When the reaction MoO2Br* + H2 → MoHO2* + HBr on AlN(0001), with NH2 on three in four of the top Al atoms and NH3 on the rest, carrying the product of N-H* + MoO2Br2 → N-MoO2Br* + HBr (1.00 nm² cell, gas at 10 Pa) is calculated with transition-state theory on optB88-vdW//r2SCAN+rVV10 (remark: not checked against measurements; an unconfirmed saddle; the polar slab has an unscreened field; the precursor's own reaction is doubtful; with estimated vibrations), the Arrhenius activation energy for reaction from the adsorbed state (250 °C) is 1.59 eV, the log10 k_fwd (k_fwd in s⁻¹, adsorbed reactant) at 250 °C is -3.7 and the log10 of the fraction of impinging molecules that react at 250 °C is -16.2.
When the reaction Ta(NMe2)5 → Ta(NMe2)4* + NMe2* (Ta(NMe2)5 = pentakis(dimethylamido)tantalum) at a full inhibitor layer of butanethiol (bound by BuSH → C4H9S* + ½ H2; 6.1 per nm²) on clean W(110) surface (1.48 nm² supercell, gas pressure 10 Pa) is calculated with transition-state theory on r2SCAN+rVV10 (remark: not checked against measurements; a surface atom is drawn up, over an unknown barrier; from a constrained structure, not a true saddle; its electronic state is in doubt; with estimated vibrations), the log10 of the pre-exponential factor for the reaction from the adsorbed state in s⁻¹ at 250 °C is 9.6 and the log10 k_fwd (k_fwd in s⁻¹, adsorbed reactant) at 250 °C is -92.9.
When the reaction CoCp(CO)2 → Co(C5H5)(CO)* + CO (CoCp(CO)2 = dicarbonyl(cyclopentadienyl)cobalt) at a full inhibitor layer of (dimethylamino)trimethylsilane (bound by SiMe3(NMe2) + H* → SiC3H9* + C2H7N; 2.8 per nm²), less one molecule per cell, on amorphous SiO2 with 4.1 OH per nm² (1.45 nm² cell, gas at 10 Pa) is calculated with transition-state theory on rev-vdW-DF2//r2SCAN+rVV10 (remark: not checked against measurements; no saddle was found; one patch of a glass that a learned potential made; the products lie above the transition state; the slab has a lower form; with estimated vibrations), the log10 of the net rate per site in s⁻¹ at 150 °C, for this reaction in the absence of competing ones is -19.4, the log10 of the net rate per site in s⁻¹ at 250 °C, for this reaction in the absence of competing ones is -15.7 and the log10 of the net rate per site in s⁻¹ at 350 °C, for this reaction in the absence of competing ones is -13.1.
When the reaction Ge-H* + Ru(tmm)(CO)3 → Ge-Ru(CO)3(tmm·H)* (Ru(tmm)(CO)3 = tricarbonyl(trimethylenemethane)ruthenium) on H/Ge(100)-(2×1) at one H per dimer atom (1.28 nm² supercell, gas pressure 10 Pa) is calculated with transition-state theory on r2SCAN+rVV10 (remark: this method missed its lab check on sticking probabilities), the log10 of the net rate per site in s⁻¹ at 150 °C, for this reaction in the absence of competing ones is -12.3, the log10 of the net rate per site in s⁻¹ at 250 °C, for this reaction in the absence of competing ones is -9.8, the log10 of the net rate per site in s⁻¹ at 350 °C, for this reaction in the absence of competing ones is -8.1 and the log10 of the net rate per site in s⁻¹ at 450 °C, for this reaction in the absence of competing ones is -7.1.
We ran ωB97M-V//r2SCAN+rVV10 on the reaction O-H* + HfCpCl3 → O-HfCl3* + CpH (HfCpCl3 = trichloro(cyclopentadienyl)hafnium) at a full inhibitor layer of acetic acid (bound by AcOH + OH* → C2H3O2* + H2O; 6.7 per nm²), less one molecule per cell, on amorphous HfO2 with 6.7 OH per nm² (1.19 nm² cell) (remark: not checked against measurements; a surface atom is drawn up, over an unknown barrier; one patch of a glass that a learned potential made) and found that its ΔE, separated reactants → adsorbed products is -0.53 eV and its net reaction energy with reactants and products at infinite separation is -0.08 eV.
When the reaction GeCl4 → GeCl3* + Cl* (opening one of the surface's Si-Ge bonds) on Si0.5Ge0.5(100)-(2×1), with one H on each dimer atom (1.22 nm² cell, gas at 10 Pa) is calculated with transition-state theory on rev-vdW-DF2//r2SCAN+rVV10 (remark: this method missed its lab check on sticking probabilities; a lower path may exist; an upper limit; one random arrangement of the alloy; other bonds change too; with estimated vibrations), the log10 k_fwd (k_fwd in s⁻¹, adsorbed reactant) at 250 °C is 0.6.
When the reaction [C4H3S]* + Mo(CO)6 → [C4H3S]Mo(CO)5* + CO at a full inhibitor layer of thiophene (bound by thiophene → C4H3S* + ½ H2; 3.9 per nm²), less one molecule per cell, on pristine (100) surface of TiN (1.78 nm² of surface per supercell) is calculated with optB88-vdW//r2SCAN+rVV10 (remark: not checked against measurements), the net reaction energy with reactants and products at infinite separation is 0.39 eV.
When Mo(CO)6 adsorbed on a full inhibitor layer of octylphosphonic acid (bound by OctPO3H2 + NH2* → PC8H18O3* + NH3; 4.3 per nm²) on a-Si₃N₄ surface bearing 4.3 NH₂ groups and 4.3 NH groups per nm² (1.16 nm² of surface per supercell) is calculated with HSE06-D3(BJ)//r2SCAN+rVV10 (remark: not checked against measurements; one patch of a glass that a learned potential made; the slab has a lower form), the energy of molecular adsorption, with negative values meaning bound is -0.52 eV.
When the reaction N-H* + Ru(tmm)(CO)3 → N-Ru(CO)3(tmm·H)* (Ru(tmm)(CO)3 = tricarbonyl(trimethylenemethane)ruthenium) on Si(100)(2×1) saturated with one NH₂/H pair per dimer (all NH₂ on one side of the row) (1.18 nm² supercell, gas pressure 10 Pa) is calculated with transition-state theory on HSE06-D3(BJ)//r2SCAN+rVV10 (remark: r2SCAN+rVV10 missed its lab check on sticking probabilities; the saddle may be that of another motion; with estimated vibrations), the Arrhenius activation energy for reaction from the adsorbed state (250 °C) is 1.16 eV, the log10 k_fwd (k_fwd in s⁻¹, adsorbed reactant) at 250 °C is 0.6, the log10(k_rev/s⁻¹) at 250 °C is 6.6 and the log10 of the forward rate per site in s⁻¹ at 250 °C, ignoring the reverse reaction is -7.7.
We ran transition-state theory on rev-vdW-DF2//r2SCAN+rVV10 on the reaction Hf(NMe2)4 → C8H23HfN4* + H* (by C-H scission; Hf(NMe2)4 = tetrakis(dimethylamido)hafnium) at a full inhibitor layer of (dimethylamino)trimethylsilane (bound by SiMe3(NMe2) → SiC5H14N* + ½ H2; 2.0 per nm²) on clean Rh(111) surface (0.99 nm² supercell, gas pressure 10 Pa) (remark: not checked against measurements; its electronic state is in doubt; r2SCAN+rVV10's magnetism here may be an artefact; with estimated vibrations) and found that its Arrhenius activation energy for reaction from the adsorbed state (250 °C) is 0.73 eV, its log10 k_fwd (k_fwd in s⁻¹, adsorbed reactant) at 250 °C is 1.5, its log10(k_rev/s⁻¹) at 250 °C is 9.2 and its log10 of the fraction of impinging molecules that react at 250 °C is -10.4.
We ran transition-state theory on r2SCAN+rVV10 on H2 adsorbed on Cu₂O(100) with 5.6 bridging OH per nm² (a model of copper's native oxide), carrying the product of O-H* + WF₆ → O-WF₅* + HF (1.43 nm² of surface per supercell) (remark: not checked against measurements) and found that its activation energy of non-dissociative desorption at 250 °C (Arrhenius) is 0.01 eV, its log10 of the desorption prefactor of the molecularly adsorbed species in s⁻¹ at 250 °C is 13.0, its log10 of the rate coefficient for molecular desorption in s⁻¹ at 150 °C is 12.9, its log10 of the rate coefficient for molecular desorption in s⁻¹ at 250 °C is 12.9, its log10 of the rate coefficient for molecular desorption in s⁻¹ at 350 °C is 12.9 and its log10 of the rate coefficient for molecular desorption in s⁻¹ at 450 °C is 12.9.
We ran transition-state theory on ωB97M-V//r2SCAN+rVV10 on the reaction [C8H17O3P]H* + MoO2Cl2 → [C8H17O3P]MoO2Cl* + HCl at a full inhibitor layer of octylphosphonic acid (bound by OctPO3H2 → OctPO3H2*; 4.5 per nm²), less one molecule per cell, on amorphous Al₂O₃ with 7.2 OH/nm² (1.11 nm² supercell, gas pressure 10 Pa) (remark: not checked against measurements; from a constrained structure, not a true saddle; one patch of a glass that a learned potential made; the products lie above the transition state; the reference layer relaxed to a lower form; the slab has a lower form; with estimated vibrations) and found that its Arrhenius activation energy for reaction from the adsorbed state (400 °C) is 0.62 eV, its log10 k_fwd (k_fwd in s⁻¹, adsorbed reactant) at 400 °C is 8.6 and its log10 of the fraction of impinging molecules that react at 400 °C is -1.7.
We ran rev-vdW-DF2//r2SCAN+rVV10 on (cyclopentadienyl)indium adsorbed on a full inhibitor layer of aniline (bound by aniline → C6H6N* + ½ H2; 2.6 per nm²) on clean Mo(110) surface (1.54 nm² of surface per supercell) (remark: not checked against measurements) and found that its energy of molecular adsorption, with negative values meaning bound is -0.49 eV.
When the reaction Ru(tmm)(CO)3 → Ru(tmm)(CO)3* (between the inhibitors; Ru(tmm)(CO)3 = tricarbonyl(trimethylenemethane)ruthenium) at a full inhibitor layer of (3-aminopropyl)triethoxysilane (bound by APTES → SiC9H22NO3* + ½ H2; 1.3 per nm²) on clean Ru(0001) surface (1.57 nm² of surface per supercell) is calculated with r2SCAN+rVV10 (remark: not checked against measurements; the top may be a constrained point on the way into the layer), the transition-state level, with the zero of energy at the separated reactants is -0.32 eV and the activation energy from the adsorbed state is 0.29 eV.
We ran optB88-vdW//r2SCAN+rVV10 on the reaction hexyne → C6H9* + H* (by C-H scission, with the H going to the surface's N; hexyne = 3-hexyne) on bare cubic TaN(100), distorted (1.54 nm² cell) (remark: not checked against measurements; a structure isn't fully relaxed; its electronic state is in doubt; other bonds change too; the ideal slab's distortion is peculiar to this cell) and found that its ΔE, separated reactants → adsorbed products is -1.99 eV.
We ran transition-state theory on rev-vdW-DF2//r2SCAN+rVV10 on the reaction MoO2Cl2 → MoO2Cl* + Cl* at a full inhibitor layer of bis(dimethylamino)dimethylsilane (bound by SiMe2(NMe2)2 → SiC4H12N* + C2H6N*; 1.3 per nm²), less one molecule per cell, on clean (001) surface of C54-TiSi₂ (1.57 nm² supercell, gas pressure 10 Pa) (remark: not checked against measurements; an upper limit; its electronic state is in doubt; other bonds change too; the slab has a lower form; with estimated vibrations) and found that its log10 of the net rate per site in s⁻¹ at 250 °C, for this reaction in the absence of competing ones is 4.2, its log10 of the net rate per site in s⁻¹ at 400 °C, for this reaction in the absence of competing ones is 4.2 and its log10 of the net rate per site in s⁻¹ at 550 °C, for this reaction in the absence of competing ones is 4.1.